With DFT-r2SCAN, we obtain for an O atom (bonded to 2 In and 1 Ga; to 2 In, 1 Ga and 1 Zn without the defect; 2.10 Å from the defect) at interstitial H (charge +1; as a hydroxyl; nearest metals Zn at 2.5 Å, Ga at 2.6 Å, In at 2.6 Å, Zn at 2.9 Å and In at 3.1 Å) in melt-quenched amorphous InGaZnO$_{4}$ (quench rate 270 K/ps) (remark: not checked against measurements; a learned potential made the glass; without the cell's charged background, about 0.2 eV higher per unit of positive charge; with the core hole its sign may differ) a ΔE$_{B}$(O 1s, initial state) with respect to the pristine-film O average of 0.20 eV and a ΔE$_{B}$(O 1s, initial state) with respect to the same site in the defect-free cell of -0.24 eV.

With DFT-r2SCAN, we obtain for an O atom (bonded to 1 In and 2 Ga; 3.78 Å from the defect) at interstitial H (charge -1; as H on metal; nearest metals Zn at 1.6 Å, Ga at 2.6 Å, Ga at 2.7 Å, Ga at 3.1 Å and Ga at 3.1 Å) in amorphous multicomponent oxide with In, Ga and Zn cations in a mole ratio of 2:3:1 (remark: not checked against measurements; a learned potential made the glass; usually not the lowest form at this charge; without the cell's charged background, about 0.2 eV higher per unit of positive charge; with the core hole its sign may differ) a ΔE$_{B}$(O 1s, initial state) with respect to the pristine-film O average of 0.29 eV and a ΔE$_{B}$(O 1s, initial state) with respect to the same site in the defect-free cell of -0.15 eV.

Calculations on an O atom (bonded to 2 In and 1 Ga; 3.22 Å from the defect) at interstitial H (charge +1; as a hydroxyl; nearest metals In at 2.5 Å, In at 2.7 Å, Zn at 2.7 Å, In at 2.9 Å and In at 3.1 Å) in amorphous multicomponent oxide with In, Ga and Zn cations in a mole ratio of 10:1:1 with DFT-r2SCAN (remark: not checked against measurements; a learned potential made the glass; without the cell's charged background, about 0.2 eV higher per unit of positive charge; with the core hole its sign may differ) yield a ΔE$_{B}$(O 1s, initial state) with respect to the pristine-film O average of -0.07 eV and a ΔE$_{B}$(O 1s, initial state) with respect to the same site in the defect-free cell of 0.03 eV.

With DFT-r2SCAN, we obtain for an O atom (bonded to 2 Ga and 1 Zn; 2.55 Å from the defect) at an O vacancy holding two H (charge +2; as one H on metal and a hydroxyl; the missing O was bonded to 2 In and 1 Ga; nearest metals In at 2.1 Å, In at 2.4 Å, Ga at 2.4 Å, Ga at 3.2 Å and Zn at 3.5 Å) in amorphous multicomponent oxide with In, Ga and Zn cations in a mole ratio of 3:1:2 (remark: not checked against measurements; a learned potential made the glass; without the cell's charged background, about 0.2 eV higher per unit of positive charge; with the core hole its sign may differ) a ΔE$_{B}$(O 1s, initial state) with respect to the pristine-film O average of 0.28 eV and a ΔE$_{B}$(O 1s, initial state) with respect to the same site in the defect-free cell of 0.18 eV.

Calculations on an O atom (bonded to 2 In and 1 Ga; 2.04 Å from the defect) at interstitial H (charge -1; as a hydroxyl; nearest metals Ga at 2.4 Å, In at 2.8 Å, In at 2.9 Å, In at 3.1 Å and Ga at 3.1 Å) in amorphous multicomponent oxide with In, Ga and Zn cations in a mole ratio of 3:2:1 with DFT-r2SCAN (remark: not checked against measurements; a learned potential made the glass; metals trap two of the electrons, and in HSE06 such forms are almost never as stable as charge +1; includes a lasting rearrangement of the glass; without the cell's charged background, about 0.2 eV higher per unit of positive charge; with the core hole its sign may differ) yield a ΔE$_{B}$(O 1s, initial state) with respect to the pristine-film O average of 0.20 eV and a ΔE$_{B}$(O 1s, initial state) with respect to the same site in the defect-free cell of 0.00 eV.

With DFT-r2SCAN, we obtain for an O atom (bonded to 3 In and 1 Zn; 2.69 Å from the defect) at an O vacancy (charge +2; the missing O was bonded to 3 In and 1 Ga; nearest metals Ga at 2.1 Å, In at 2.5 Å, In at 2.5 Å, In at 2.7 Å and In at 3.3 Å) in amorphous In-Ga-Zn oxide (In:Ga:Zn = 3:1:1) (remark: not checked against measurements; a learned potential made the glass; without the cell's charged background, about 0.2 eV higher per unit of positive charge; with the core hole its sign may differ) a ΔE$_{B}$(O 1s, initial state) with respect to the pristine-film O average of 0.55 eV and a ΔE$_{B}$(O 1s, initial state) with respect to the same site in the defect-free cell of 0.35 eV.

With DFT-r2SCAN, we obtain for an O atom (bonded to 3 In and 1 Zn; 2.97 Å from the defect) at an O vacancy (charge 0; the missing O was bonded to 4 In; nearest metals In at 2.0 Å, In at 2.1 Å, In at 2.3 Å, In at 2.4 Å and In at 3.5 Å) in amorphous In-Zn mixed oxide with a molar In-to-Zn ratio of 5:1 (remark: not checked against measurements; a learned potential made the glass; it may ionize in a larger cell; with the core hole its sign may differ) a ΔE$_{B}$(O 1s, initial state) with respect to the pristine-film O average of 0.16 eV and a ΔE$_{B}$(O 1s, initial state) with respect to the same site in the defect-free cell of -0.14 eV.

With DFT-r2SCAN, we obtain for an O atom (bonded to 2 In, 1 Ga and 1 Zn; 3.54 Å from the defect) at an O vacancy holding two H (charge +2; as one H on metal and a hydroxyl; the missing O was bonded to 2 In and 2 Zn; nearest metals In at 2.2 Å, In at 2.6 Å, Zn at 2.7 Å, Zn at 3.0 Å and In at 3.8 Å) in amorphous multicomponent oxide with In, Ga and Zn cations in a mole ratio of 2:1:2 (remark: not checked against measurements; a learned potential made the glass; the structure isn't a minimum in HSE06; without the cell's charged background, about 0.2 eV higher per unit of positive charge; with the core hole its sign may differ) a ΔE$_{B}$(O 1s, initial state) with respect to the pristine-film O average of 0.17 eV and a ΔE$_{B}$(O 1s, initial state) with respect to the same site in the defect-free cell of -0.08 eV.

With DFT-r2SCAN, we obtain for an O atom (bonded to 2 In and 1 Ga; to 2 In, 1 Ga and 1 Zn without the defect; 2.41 Å from the defect) at an O vacancy (charge +2; the missing O was bonded to 1 In, 2 Ga and 1 Zn; nearest metals Ga at 2.1 Å, Ga at 2.2 Å, In at 2.7 Å, Ga at 3.0 Å and Zn at 3.1 Å) in amorphous In-Ga-Zn oxide (In:Ga:Zn = 2:1:1) (remark: not checked against measurements; a learned potential made the glass; includes a lasting rearrangement of the glass; without the cell's charged background, about 0.2 eV higher per unit of positive charge; with the core hole its sign may differ) a ΔE$_{B}$(O 1s, initial state) with respect to the pristine-film O average of 0.10 eV and a ΔE$_{B}$(O 1s, initial state) with respect to the same site in the defect-free cell of -0.10 eV.

Calculations on an O atom (bonded to 2 In, 1 Ga and 1 Zn; to 1 In, 1 Ga and 1 Zn without the defect; 3.45 Å from the defect) at interstitial H (charge +1; as a hydroxyl; nearest metals Ga at 2.4 Å, Zn at 2.5 Å, Ga at 2.5 Å, Ga at 2.8 Å and In at 2.9 Å) in amorphous multicomponent oxide with In, Ga and Zn cations in a mole ratio of 2:2:1 with DFT-r2SCAN (remark: not checked against measurements; a learned potential made the glass; includes a lasting rearrangement of the glass; without the cell's charged background, about 0.2 eV higher per unit of positive charge; with the core hole its sign may differ) yield a ΔE$_{B}$(O 1s, initial state) with respect to the pristine-film O average of 0.09 eV and a ΔE$_{B}$(O 1s, initial state) with respect to the same site in the defect-free cell of 0.81 eV.

With DFT-r2SCAN, we obtain for an O atom (bonded to 3 In and 1 Zn; 2.64 Å from the defect) at an O vacancy holding two H (charge +2; as one H on metal and a hydroxyl; the missing O was bonded to 3 In and 1 Ga; nearest metals Ga at 1.8 Å, In at 2.3 Å, In at 2.3 Å, In at 2.3 Å and In at 3.5 Å) in amorphous multicomponent oxide with In, Ga and Zn cations in a mole ratio of 5:1:3 (remark: not checked against measurements; a learned potential made the glass; without the cell's charged background, about 0.2 eV higher per unit of positive charge; with the core hole its sign may differ) a ΔE$_{B}$(O 1s, initial state) with respect to the pristine-film O average of 0.25 eV and a ΔE$_{B}$(O 1s, initial state) with respect to the same site in the defect-free cell of 0.32 eV.

With DFT-r2SCAN, we obtain for an O atom (bonded to 4 In; 3.12 Å from the defect) at an O vacancy (charge +2; the missing O was bonded to 3 In; nearest metals In at 2.4 Å, In at 2.6 Å, In at 2.8 Å, In at 3.8 Å and In at 3.9 Å) in a-In$_{2}$O$_{3}$ (remark: not checked against measurements; a learned potential made the glass; without the cell's charged background, about 0.2 eV higher per unit of positive charge; with the core hole its sign may differ) a ΔE$_{B}$(O 1s, initial state) with respect to the pristine-film O average of 0.00 eV and a ΔE$_{B}$(O 1s, initial state) with respect to the same site in the defect-free cell of 0.08 eV.

With DFT-r2SCAN, we obtain for an O atom (bonded to 1 In, 1 Ga and 1 Zn; 3.52 Å from the defect) at an O vacancy holding one H (charge -1; as H on metal; the missing O was bonded to 3 Ga; nearest metals Ga at 1.8 Å, Ga at 2.2 Å, Ga at 2.4 Å, Ga at 2.8 Å and Zn at 3.2 Å) in amorphous In-Ga-Zn oxide (In:Ga:Zn = 1:4:1) (remark: not checked against measurements; a learned potential made the glass; it may ionize in a larger cell; metals trap two of the electrons, and in HSE06 such forms are almost never as stable as charge +1; without the cell's charged background, about 0.2 eV higher per unit of positive charge; with the core hole its sign may differ) a ΔE$_{B}$(O 1s, initial state) with respect to the pristine-film O average of -0.75 eV and a ΔE$_{B}$(O 1s, initial state) with respect to the same site in the defect-free cell of -0.44 eV.

With DFT-r2SCAN, we obtain for an O atom (bonded to 1 In, 1 Ga and 2 Zn; 3.65 Å from the defect) at an O vacancy (charge +2; the missing O was bonded to 3 In and 1 Zn; nearest metals In at 2.3 Å, In at 2.4 Å, In at 2.4 Å, Zn at 2.7 Å and Ga at 3.6 Å) in amorphous multicomponent oxide with In, Ga and Zn cations in a mole ratio of 4:1:1 (remark: not checked against measurements; a learned potential made the glass; includes a lasting rearrangement of the glass; without the cell's charged background, about 0.2 eV higher per unit of positive charge; with the core hole its sign may differ) a ΔE$_{B}$(O 1s, initial state) with respect to the pristine-film O average of 0.17 eV and a ΔE$_{B}$(O 1s, initial state) with respect to the same site in the defect-free cell of 0.22 eV.

With DFT-r2SCAN, we obtain for an O atom (bonded to 3 In and 1 Ga; 2.99 Å from the defect) at an O vacancy holding two H (charge 0; as two H on metals; the missing O was bonded to 1 In and 2 Ga; nearest metals Ga at 1.9 Å, Ga at 2.0 Å, In at 2.2 Å, In at 3.2 Å and Ga at 3.2 Å) in amorphous In-Ga mixed oxide with a molar In-to-Ga ratio of 1:1 (remark: not checked against measurements; a learned potential made the glass; with the core hole its sign may differ) a ΔE$_{B}$(O 1s, initial state) with respect to the pristine-film O average of 0.43 eV and a ΔE$_{B}$(O 1s, initial state) with respect to the same site in the defect-free cell of -0.14 eV.

Calculations on an O atom (bonded to 1 In and 3 Zn; 3.29 Å from the defect) at interstitial H (charge +1; as a hydroxyl; nearest metals In at 2.5 Å, In at 2.6 Å, Zn at 2.7 Å, In at 2.8 Å and Zn at 2.8 Å) in amorphous multicomponent oxide with In, Ga and Zn cations in a mole ratio of 1:1:2 with DFT-r2SCAN (remark: not checked against measurements; a learned potential made the glass; without the cell's charged background, about 0.2 eV higher per unit of positive charge; with the core hole its sign may differ) yield a ΔE$_{B}$(O 1s, initial state) with respect to the pristine-film O average of -0.01 eV and a ΔE$_{B}$(O 1s, initial state) with respect to the same site in the defect-free cell of 0.17 eV.

With DFT-r2SCAN, we obtain for an O atom (bonded to 1 In, 1 Ga and 1 Zn; 2.83 Å from the defect) at an O vacancy holding one H (charge +1; as H on metal; the missing O was bonded to 1 In, 1 Ga and 2 Zn; nearest metals Zn at 1.9 Å, In at 2.0 Å, Ga at 2.9 Å, Zn at 3.5 Å and Zn at 3.6 Å) in amorphous multicomponent oxide with In, Ga and Zn cations in a mole ratio of 5:1:6 (remark: not checked against measurements; a learned potential made the glass; includes a lasting rearrangement of the glass; without the cell's charged background, about 0.2 eV higher per unit of positive charge; with the core hole its sign may differ) a ΔE$_{B}$(O 1s, initial state) with respect to the pristine-film O average of -0.21 eV and a ΔE$_{B}$(O 1s, initial state) with respect to the same site in the defect-free cell of -0.06 eV.

Calculations on an O atom (bonded to 2 Ga and 1 Zn; 2.93 Å from the defect) at interstitial H (charge -1; as H on metal; nearest metals Ga at 1.5 Å, Ga at 2.7 Å, In at 2.8 Å, Ga at 3.0 Å and Ga at 3.0 Å) in amorphous In-Ga-Zn oxide (In:Ga:Zn = 1:2:1) with DFT-r2SCAN (remark: not checked against measurements; a learned potential made the glass; usually not the lowest form at this charge; includes a lasting rearrangement of the glass; without the cell's charged background, about 0.2 eV higher per unit of positive charge; with the core hole its sign may differ) yield a ΔE$_{B}$(O 1s, initial state) with respect to the pristine-film O average of -0.09 eV and a ΔE$_{B}$(O 1s, initial state) with respect to the same site in the defect-free cell of 0.05 eV.

Calculations on an O atom (neighbours Zn at 1.98 Å (which has 4 O), Zn at 1.99 Å (4 O), In at 2.19 Å (5 O), In at 2.40 Å (6 O); 2.53 Å from the defect) at interstitial H (charge -1; as H on metal; nearest metals In at 1.8 Å, In at 2.0 Å, Zn at 3.0 Å, Zn at 3.0 Å and Zn at 3.2 Å) in amorphous In-Ga-Zn oxide (In:Ga:Zn = 1:1:4) with DFT-r2SCAN (remark: not checked against measurements; a learned potential made the glass; usually not the lowest form at this charge; includes a lasting rearrangement of the glass; without the cell's charged background, about 0.2 eV higher per unit of positive charge; with the core hole its sign may differ) yield a ΔE$_{B}$(O 1s, initial state) with respect to the pristine-film O average of -0.46 eV and a ΔE$_{B}$(O 1s, initial state) with respect to the same site in the defect-free cell of -0.60 eV.

With DFT-r2SCAN, we obtain for an O atom (bonded to 2 In and 2 Zn; 3.27 Å from the defect) at interstitial H (charge -1; as H on metal; nearest metals Zn at 1.7 Å, Zn at 1.7 Å, Zn at 2.9 Å, In at 2.9 Å and Zn at 3.1 Å) in amorphous In-Zn mixed oxide with a molar In-to-Zn ratio of 1:3 (remark: not checked against measurements; a learned potential made the glass; usually not the lowest form at this charge; without the cell's charged background, about 0.2 eV higher per unit of positive charge; with the core hole its sign may differ) a ΔE$_{B}$(O 1s, initial state) with respect to the pristine-film O average of 0.29 eV and a ΔE$_{B}$(O 1s, initial state) with respect to the same site in the defect-free cell of 0.16 eV.

With DFT-r2SCAN, we obtain for an O atom (bonded to 3 Ga; 3.16 Å from the defect) at an O vacancy holding two H (charge +2; as one H on metal and a hydroxyl; the missing O was bonded to 3 Ga; nearest metals Ga at 1.6 Å, Ga at 2.0 Å, Ga at 2.7 Å, Ga at 3.4 Å and Ga at 3.4 Å) in amorphous Ga-Zn mixed oxide with a molar Ga-to-Zn ratio of 2:1 (remark: not checked against measurements; a learned potential made the glass; includes a lasting rearrangement of the glass; without the cell's charged background, about 0.2 eV higher per unit of positive charge; with the core hole its sign may differ) a ΔE$_{B}$(O 1s, initial state) with respect to the pristine-film O average of 0.75 eV and a ΔE$_{B}$(O 1s, initial state) with respect to the same site in the defect-free cell of -0.20 eV.

With DFT-r2SCAN, we obtain for an O atom (bonded to 2 Ga and 2 Zn; 2.86 Å from the defect) at an O vacancy (charge 0; the missing O was bonded to 3 Ga; nearest metals Ga at 1.4 Å, Ga at 1.6 Å, Ga at 3.3 Å, Zn at 3.3 Å and Zn at 3.3 Å) in amorphous multicomponent oxide with In, Ga and Zn cations in a mole ratio of 1:3:2 (remark: not checked against measurements; a learned potential made the glass; with the core hole its sign may differ) a ΔE$_{B}$(O 1s, initial state) with respect to the pristine-film O average of 0.29 eV and a ΔE$_{B}$(O 1s, initial state) with respect to the same site in the defect-free cell of -0.32 eV.

Calculations on an O atom (bonded to 2 In and 2 Ga; 3.83 Å from the defect) at interstitial H (charge -1; as H on metal; nearest metals In at 1.8 Å, In at 2.2 Å, In at 2.5 Å, In at 3.0 Å and In at 3.1 Å) in amorphous In-Ga mixed oxide with a molar In-to-Ga ratio of 3:1 with DFT-r2SCAN (remark: not checked against measurements; a learned potential made the glass; usually not the lowest form at this charge; without the cell's charged background, about 0.2 eV higher per unit of positive charge; with the core hole its sign may differ) yield a ΔE$_{B}$(O 1s, initial state) with respect to the pristine-film O average of 0.50 eV and a ΔE$_{B}$(O 1s, initial state) with respect to the same site in the defect-free cell of 0.08 eV.

With DFT-r2SCAN, we obtain for an O atom (bonded to 1 In, 1 Ga and 1 Zn; 3.33 Å from the defect) at an O vacancy (charge +2; the missing O was bonded to 1 In, 1 Ga and 1 Zn; nearest metals Zn at 2.0 Å, Ga at 2.5 Å, In at 2.5 Å, Zn at 3.2 Å and Ga at 3.6 Å) in amorphous multicomponent oxide with In, Ga and Zn cations in a mole ratio of 4:2:3 (remark: not checked against measurements; a learned potential made the glass; without the cell's charged background, about 0.2 eV higher per unit of positive charge; with the core hole its sign may differ) a ΔE$_{B}$(O 1s, initial state) with respect to the pristine-film O average of 0.13 eV and a ΔE$_{B}$(O 1s, initial state) with respect to the same site in the defect-free cell of 0.41 eV.